Computed values

LDA gives orthorhombic Cd2 In6 O12 Sr2 Te1 in Fmm2 (remark: doubtful: it includes the strain energy of another functional's geometry) an E_form of -1.69 eV per atom.
rSCAN predicts that Mg2TiSn in P4/mmm has an E_form of -0.16 eV per atom.
rigid-ion Morse (force field) gives cubic ordered Sr0.75Ca0.25O in Pm-3m (-1% uniaxial strain along [001]) a volume per atom of 16.1 A^3/atom.
PBEsol gives tetragonal Ni2 Y1 Zn4 in I4/mmm a density of states within about 0.2 eV of the Fermi energy of 0.490 states/eV per atom, a Hill shear modulus of 55.83 GPa, a Young's modulus (Voigt–Reuss–Hill average) of 145.3 GPa, an elastic stiffness constant C11 of 190.7 GPa, an elastic stiffness constant C12 of 118.9 GPa and an elastic stiffness constant C13 of 55.05 GPa.
PET-OMat-S (machine-learned potential) gives cubic Al1 Cu1 Ir1 Nb1 in F-43m a lowest optical phonon frequency at Γ (imaginary shown as negative) of 95.43 cm-1.
HSE06 predicts that ZrGa2Si in P4/mmm has a volume per atom of 16.7 A^3/atom.
optB86b-vdW predicts that rhombohedral Al4 Cd1 Sb4 Te1 in R3m has an average electron effective mass of 0.09 m_0.
r2SCAN predicts that trigonal C5 Mo2 Ta1 W2 in P3m1 has a computed electronic band gap of 0.00 eV.
PBEsol+D3 predicts that rhombohedral As1 In1 Se1 Zn1 in R3m (-1% biaxial strain in the (0001) plane) has a strain energy of 1.920 meV/atom and an average in-plane normal stress (+ tensile, − compressive) of -1.232 GPa.
r2SCAN gives tetragonal Al4 C1 O4 in I-4 an average electron effective mass of 0.36 m_0.
HSE06 gives rhombohedral C1 Nb1 Ti1 in R3m a volume per atom of 13.5 A^3/atom.
PBEsol gives Cr3Si-type Ta3Pt a bulk elastic modulus of 243 GPa.